[PBEsol ΔSCF on r2SCAN+rVV10 geometries] bare alpha-Al₂O₃ (0001), surface Al atom (bonded to 3 O, and to N of the adsorbate; 0.6 Å above the adsorbate-free surface's top heavy atom; one of 2 alike) beside reacted SiMe2(NMe2)2 (split into C4H12NSi (on Al and O) and C2H6N (on Al)), surface coverage 0.73 nm⁻² (remark: its lab check passed, but had no case like this; its calibration, in a metal, may not carry over; other products may be lower): EB(Al 2p3/2) (adsorbate-free surface E_vac = 0, calibrated to one experimental line) = 77.80 eV